Crystal, Symmetry, System, Theory, Remark, Result
ZnMgO2, Pmc2_1, "boron in an interstitial position, atomically ordered alloy, growth limit most favourable to defect formation, boron chemical potential of -2.01 eV measured from the element", r2SCAN with HSE06 band edges + a hydrogenic model with r2SCAN's band mass, a lower state may be missing; the host itself is unstable; the chemical potentials are unsure; not checked against measurements, E_form at the VBM (q = 0) 5.15 eV
product complex of the gas-phase protolysis NbCp(CO)4 + N2H4 → Nb(NH2NH)(CO)4 + CpH, -, calculated as a singlet, ωB97X-D3(BJ), -, Nb-C bond length (bond that breaks during the reaction) 2.88 Å; Mayer bond index of the Nb-C bond that the reaction cleaves 0.39; H-N bond length (bond that breaks during the reaction) 2.93 Å; Mayer bond index of the H-N bond that the reaction cleaves 0.00; distance between the Nb and N atoms that become bonded in the reaction 2.15 Å; Mayer bond index of the Nb-N bond that the reaction creates 1.21
CdTe, -, "boron on the cadmium site, chemical potentials referenced to the elemental phases", r2SCAN+rVV10 with HSE06 band edges, not checked against measurements, defect formation enthalpy with the Fermi energy at midgap 2.93 eV; ground-state defect charge for EF − EV = Eg/2 1 e
SiF(a) + H(a) → HF(a) + Si(a) on Ir(100), -, -, RPBE//rev-vdW-DF2, -, "ETS − EIS, with the reactants adsorbed separately as the initial state 2.27 eV"
"(100) surface of Si0.5Ge0.5 with each dimer capped by OH at silicon and H at germanium, the groups alternating sides along the row", -, "Si atom (in C3H9Si; bonded to 3 C, and to O of the surface) of reacted SiHMe3 (split into C3H10OSi (with OH from the slab, with no bond to the surface) and H (on Si)), coverage 0.82 × 10¹⁴ cm⁻²", HSE06 ΔSCF on r2SCAN+rVV10 geometries, not checked against measurements; one random arrangement of the alloy; other products may be lower, core-level Si 2p3/2 binding-energy shift (relative to Si bonded to H and 3 C in gaseous SiHMe3) -0.79 eV
AlSb, F-43m, "Au on Al's site at the Sb core of the 90° Shockley partial, Burgers vector 1/6⟨112⟩, line along ⟨110⟩, glide plane (111), core structure: glide set, with the double-period reconstruction, one defect per 17.5 Å of line", r²SCAN, not checked against measurements, "+1/0 charge-state transition energy in the bulk crystal, away from the dislocation, referenced to the bulk valence band edge 0.03 eV; 0/-1 charge-state transition energy in the bulk crystal, away from the dislocation, referenced to the bulk valence band edge 0.32 eV; -1/-2 charge-state transition energy in the bulk crystal, away from the dislocation, referenced to the bulk valence band edge 0.65 eV"
V2N, P-31m, "F at a vacancy trap on the N sublattice, most favorable of the nonequivalent N sites, F in 6-fold V coordination, counting the cost of creating the vacancy, chemical potentials of F from gaseous F2 and of N from its elemental phase", r2SCAN+rVV10 on rescaled r2SCAN geometries, not checked against measurements, solution energy without ZPE correction 1.99 eV; E_sol incl. r2SCAN ZPE 2.02 eV
the gas-phase dissociation GeCl4(NH3) → GeCl4 + NH3, -, -, CCSD(T)//ωB97X-D3(BJ), not checked against measurements, ΔE_diss(0 K) 0.10 eV
"GaAs(100)-(2 × 2) As-dimer surface, each dimer holding one H", -, "etch step *Ga + *AsH + HF(g) + HF(g) → *Ga-F + *AsH-H + HF(g) (HF splitting its H-F bond over Ga and AsH, with a second HF as the proton's relay), lateral cell area of 1.28 nm²", rev-vdW-DF2//r2SCAN+rVV10, not checked against measurements, co-adsorption energy of both molecules before reaction (negative if bound) -0.75 eV; ΔEr from isolated reactants to desorbed products -0.27 eV; energy of the adsorbed product state with respect to the separated reactants -0.71 eV; desorption energy of the gaseous reaction product 0.44 eV
bond-breaking step CH3N(CH2)CH2CH(CH3)O* → CH3NCH2CH(CH3)O* + CH2* on the Al/Cu-terminated (101) slab of θ-CuAl2, -, -, RPBE//rev-vdW-DF2, the surface itself rearranges, activation barrier relative to the adsorbed reactant 1.23 eV
monoclinic Ga2O3, -, "pair made of tin on the gallium site and zinc on the gallium site, charge +1, spin 1/2, on the Ga site with 4 O at a mean 1.84 Å and the Ga site with 6 O at a mean 2.00 Å, about Cs symmetry, nucleus: Ga with 6 O at 1.92 to 2.08 Å, 2.05 Å from the atom with the most spin, mean of 2 alike", DD-PBE0 on HSE06 geometries, -, ⁶⁹Ga quadrupole coupling constant 14.5 MHz; spin-up minus spin-down electron count in the atom's Voronoi cell -0.006 electrons
amorphous TiSi2O6, -, "one CH4 molecule, at one cell's lowest site, centred 3.04 Å from the nearest atom of the undisturbed glass, closest contact H to O 2.56 Å", r2SCAN on r2SCAN+rVV10 geometries, not checked against measurements; a learned potential made the glass, "solution energy (relative to the free gas, negative if bound) -0.05 eV"
reaction Ni(CH2CHCH2)(Cp)* + O* → Ni(CH2CHCH2)* + cyclo[CH(O)CHCHCHCH]* on Ni(111), -, -, optB88-vdW//rev-vdW-DF2, "the same calculation in rev-vdW-DF2 missed its lab check; the path may rise further; a lower minimum lies just before the saddle; only an estimate, as no saddle converged", "ETS − EIS, with the reactants adsorbed separately as the initial state 0.33 eV"
"aqueous TaO(OH)2-OTaO(OH)2 + HF2⁻ reaction (Ta–O cleavage, Ta2O5 cluster model)", -, "4 additional explicit waters, etchant concentration 1 mol/L, via initial coordination of the entering group to the metal", r2SCAN-D4/SMD//B3LYP-D4, "this method missed its lab check; includes the metal's uptake of water; the metal may hold too few waters; forms with a further bridge, which can be much lower, were left out", TS4 Gibbs energy ΔG referenced to the separate reactants at 25 °C (Ta–O bond rupture) -102.1 kJ mol⁻¹; ΔG(separated reactants → product complex) at 25 °C -130.3 kJ mol⁻¹
anatase TiO2(101) without adsorbates, -, "reaction H2O → OH* + H* (dissociative adsorption), periodic cell with a 1.16 nm² cross section", r2SCAN+rVV10, this method missed its lab check on barriers, energy barrier relative to the adsorbed reactants 0.63 eV; ETS relative to the separated reactants -0.42 eV; reverse barrier 0.24 eV
amorphous indium-zinc oxide (1:2 In:Zn), -, "Zn atom (neighbours O at 1.87, 1.88 and 1.93 Å; nearest metal Zn at 2.88 Å; 2.32 Å from the defect) at an O vacancy (charge +2; the missing O was bonded to 4 Zn; nearest metals Zn at 2.0 Å, Zn at 2.1 Å, Zn at 2.3 Å, Zn at 2.5 Å and Zn at 3.5 Å)", LAK ΔSCF on r2SCAN geometries, "not checked against measurements; a learned potential made the glass; includes a lasting rearrangement of the glass; without the cell's charged background, about 0.2 eV higher per unit of positive charge", Zn 2p BE shift vs. mean Zn BE of the defect-free film 0.87 eV
reaction Ru(PhEt)(chd)* → Ru(chd)* + PhEt* on Ru(10-15) precovered with 1.2 PhEt per nm², -, "1.69 nm² cell, PhEt: ethylbenzene, chd: 1,3-cyclohexadiene", optB88-vdW//rev-vdW-DF2, the same calculation in rev-vdW-DF2 missed its lab check on clean surfaces' barriers; the saddle has no imaginary mode on a rigid slab; the clean surface's value is doubtful, "ETS(covered) − ETS(clean), both relative to the gas phase 0.53 eV"
elementary step NH* + O* -> OH* + N* on the Si-terminated HfSi(210) surface (axes b < c < a), -, -, RPBE//rev-vdW-DF2, -, "ETS − EIS, with the reactants adsorbed separately as the initial state 1.84 eV"
aqueous-phase silicon–nitrogen bond scission by H2F3⁻ in silicon oxynitride modeled as the Si(OSiH3)2(NH2)-NHSiH3 cluster, -, "3 added explicit waters, c(etchant) = 1 mol/L, along the associative path", ωB97M-V/C-PCM//B3LYP-D4, "this method missed its lab check; probably overstates the barrier, as another protonated group would leave first; ωB97M-V's Si-N barriers are far below those from measured etch rates", Gibbs free energy barrier at 25 °C (largest rise from the reactants or any preceding minimum) 62.7 kJ mol⁻¹; log10 of the Eyring rate constant per bond (s⁻¹) at 25 °C and 1 M etchant 1.8
Ta2C, P-3m1, "nitrogen hopping between interstitial positions, [001] direction, where diffusivity is lowest", PBEsol + harmonic transition-state theory on rescaled r2SCAN geometries and vibrations, "not checked against measurements; one saddle of the network is mostly a move of host atoms, with an assumed prefactor", "log₁₀[D(100 °C)/(m² s⁻¹)] -58.1; log₁₀[D(400 °C)/(m² s⁻¹)] -34.6; log₁₀[D(800 °C)/(m² s⁻¹)] -23.7; apparent activation energy of the diffusion coefficient at 400 °C 3.91 eV; log10 D0 (D0 in m²/s, T = 400 °C) -5.4"
a-InGaZnO (In:Ga:Zn = 1:2:1), -, "O atom (bonded to 1 In and 2 Ga; 2.84 Å from the defect) at an O vacancy (charge 0; the missing O was bonded to 2 Ga and 1 Zn; nearest metals Ga at 1.6 Å, Ga at 1.9 Å, Zn at 2.6 Å, Ga at 3.0 Å and Ga at 3.1 Å)", LAK on r2SCAN geometries, such values missed their lab check; a learned potential made the glass, ¹⁷O QCC (C_Q) 5.45 MHz
adsorbate-free Ti (0001) facet, -, "C atom (in C2H5O; bonded to 3 H and C) of reacted EtOH (split into C2H5O (on Ti) and H (on Ti)), coverage 0.84 × 10¹⁴ cm⁻²", r2SCAN+rVV10, other products may be lower, bond distance R(C–H) 1.09 Å; r(C-C) 1.51 Å; height h above the top non-H atom of the adsorbate-free slab 3.4 Å
Mo3Si, Pm-3n, "freestanding NW (wire axis ∥ [111], D = 0.59 nm), 16 atoms per unit cell, composition Mo12Si4, T = 300 K, transport along the wire axis", RPBE on rescaled r2SCAN geometries, not checked against measurements; functionals differ widely on its moments, Sharvin conductance at a Fermi-level offset of -0.2 eV 0.794 G₀; Sharvin conductance at a Fermi-level offset of -0.1 eV 0.534 G₀; Sharvin conductance at a Fermi-level offset of +0.1 eV 0.781 G₀; Sharvin conductance at a Fermi-level offset of +0.2 eV 0.796 G₀
"HfO2 in the tetragonal P42/nmc structure with Y replacing 12.5% of the cations, charge-balanced by vacancies on 3.12% of the O sites", -, "lattice-matched to the polar phase's (111) plane under +2% biaxial strain, own minimum-energy orientation, cation disorder from a single Hf28Y4O62 SQS", GGA-PBEsol, "the same calculation in r2SCAN+rVV10 missed its lab check; the tetragonal cell is distorted, and is tetragonal only on average", energy relative to the polar o-phase (Pca2_1) film -10.5 meV per formula unit
tin interfacial diffusion at the coincidence-lattice interface of Cu(111) against Al-terminated Al2O3(0001) in its α phase, -, "domain-matched at 13:4 surface unit cells, 13.9° twist, Al2O3 carrying strains of -4.2% and -4.2%", RPBE, the same calculation in r2SCAN missed its lab check; an idealized interface; the cell's two interfaces act on each other across the thin layer, E(substitutional Sn) − E(most stable Sn state there) 0.29 eV
"a single Y adatom on diamond(111), with one H on each top C atom", -, -, r2SCAN+rVV10, -, shortest distance to an H atom at the most stable adsorption site 2.87 Å; zad − z_top(clean) at the lowest-energy site 2.79 Å; Bader charge at the lowest-energy site 0.11 e; size of the adatom's Hirshfeld spin moment at its lowest-energy binding site 0.90 μ_B
SiBr2CH3(ads) → SiBrCH3(ads) + Br(ads) on tetragonal MoSi2(110) (Mo/Si termination), -, -, rev-vdW-DF2, not checked against measurements, "energy change of the surface reaction, each species adsorbed on its own 0.14 eV"
gaseous Co(CO)2(NO)(PMe3), -, name: dicarbonyl(nitrosyl)(trimethylphosphine)cobalt, binary-encounter-Bethe (BEB) theory on Hartree-Fock orbitals with an ωB97M-V threshold, not checked against measurements; its ionization threshold is unsure; spin-contaminated, total electron ionization cross section at 8 eV 0.174 Å²; total electron ionization cross section at 10 eV 0.665 Å²; total electron ionization cross section at 12 eV 1.23 Å²; total electron ionization cross section at 15 eV 2.34 Å²; total electron ionization cross section at 20 eV 5.67 Å²; total electron ionization cross section at 30 eV 12.3 Å²
Ge•(Si₂Ge) dangling bond near the relaxed Si0.25Ge0.75(001)/SiO2 boundary, -, "1.4 Å into the Si0.25Ge0.75 from interface 1, total charge 0, reaction: Ge• + NH3 → Ge-NH2 + H", LC-ωPBE, "one path at one site in one model; the bonds that change differ from those named; the released atom ends up bonded, not free; an end point may not be fully relaxed; the path dips below its start; the products have a lower arrangement; not checked against measurements", "reaction energy, ΔE 0.38 eV"
surface reaction HCl(a) → Cl(a) + H(a) over Si-terminated TaSi2(10-12) precovered by Si at 5.9 per nm², -, simulation cell of 1.53 nm² in the surface plane, harmonic transition-state theory on r2SCAN+rVV10//rev-vdW-DF2, the same calculation in rev-vdW-DF2 missed its lab check on clean surfaces' barriers; the search may have missed a lower arrangement of the layer, "log10 of the forward rate constant in s⁻¹ at 200 °C 10.7; log10 of the forward rate constant in s⁻¹ at 300 °C 10.8; log10 of the forward rate constant in s⁻¹ at 400 °C 10.9; common logarithm of the rate constant of the back reaction in s⁻¹ per site, at 300 °C and unit coverages 0.1; log10 of the reaction probability per gas-surface collision at 300 °C -0.8"
gas-phase dissociation V(vinyl)4 → V(vinyl)3 + C2H3, -, -, r2SCAN-D4//ωB97X-D3(BJ), not checked against measurements, ΔE_diss(0 K) 2.22 eV
bixbyite In2O3, Ia-3, "Mo on In's site next to Si on In's site, charge +2, spin 1, on the In site with 6 O at a mean 2.19 Å and the In site with 6 O at a mean 2.19 Å, about C1 symmetry, nucleus: Mo with 6 O at 1.92 to 2.27 Å, part of the defect and with the most spin", HSE, -, spin-up minus spin-down electron count in the atom's Voronoi cell 1.611 electrons; site-projected net spin of s character (PAW sphere) 0.007 electrons; integrated p spin density inside the atomic PAW sphere -0.001 electrons; d-projected spin magnetization within the atom's PAW sphere 1.466 electrons; f component of the site's PAW-sphere spin magnetisation 0.002 electrons